## Al₂CoMn₂B₂ [Cmmm, no. 65], (100) face, film thickness 7.1 Å
HSE results
magnetic moment per atom: 1.05 μB per atom

## CoFeSrSi₂ [I4̄m2, no. 119], (100) face, film thickness 5.9 Å
PBEsol+SOC results
magnetic moment per atom: 0.26 μB per atom

## AuCoBaP [P4/nmm, no. 129], (100) face, film thickness 7.6 Å
DFT-LDA results
magnetic moment per atom: 0.00 μB per atom

## FeTa₅ [P4/mmm, no. 123], (110) face, film thickness 6.7 Å
r²SCAN results
magnetic moment per atom: 0.13 μB per atom